Calculated properties

| Compound | Case | Functional | Remark | Result |
|---|---|---|---|---|
| F-terminated Si(100)-(2×1) (one F per dimer atom) | etch step (*Si)2(*SiF)CF + HF(g) → (*Si)(*SiF)CHF + *SiF (HF breaking the C-Si back bond; C in place of the reacting Si atom), cell area 1.18 nm² | transition-state theory on HSE06-D3(BJ)//r2SCAN+rVV10 with a ωB97M-V cluster correction | r2SCAN+rVV10 missed its lab check on barriers | log10 of the rate of passage through the TS in s⁻¹ per free site from the gas-phase reactant at 1 Torr and 25 °C -23.0; log10 of the rate of passage through the TS in s⁻¹ per free site from the gas-phase reactant at 1 Torr and 250 °C -11.8; log10 of the rate of passage through the TS in s⁻¹ per free site from the gas-phase reactant at 1 Torr and 600 °C -5.8; log₁₀[k(25 °C)/s⁻¹] for reaction from the adsorbed complex -18.6; log₁₀[k(250 °C)/s⁻¹] for reaction from the adsorbed complex -5.3; log₁₀[k(600 °C)/s⁻¹] for reaction from the adsorbed complex 1.8 |
| α-cristobalite SiO2(101) with 4.9 single silanols per nm² | reaction OH* + MeSO3H → O3SMe* + H2O (surface group's replacement), 1.63 nm² cell | transition-state theory on ωB97M-V//r2SCAN+rVV10 with a CCSD(T) cluster correction | not checked against measurements | log rate (base 10, s⁻¹ per free site) with the gas at 1 Torr as the initial state, at 200 °C 0.0; log rate (base 10, s⁻¹ per free site) with the gas at 1 Torr as the initial state, at 300 °C 0.0; log rate (base 10, s⁻¹ per free site) with the gas at 1 Torr as the initial state, at 400 °C 0.1; lg(k/s⁻¹), adsorbed state → TS, at 100 °C -0.5; lg(k/s⁻¹), adsorbed state → TS, at 200 °C 2.2; lg(k/s⁻¹), adsorbed state → TS, at 300 °C 4.0 |